Calculated properties

Ge(110), with one H on each top Ge atom, after adsorbing 0.7 HCl per nm², 1.36 nm² cell by r2SCAN+rVV10 (remark: a rebuilt layer, which a real surface needn't reach; from a provisional projection) -> mean Cl-Ge ICOHP (added Cl bonded to 1 Ge) -5.71 eV, mean Cl-Ge bond order ICOBI (added Cl bonded to 1 Ge) 0.81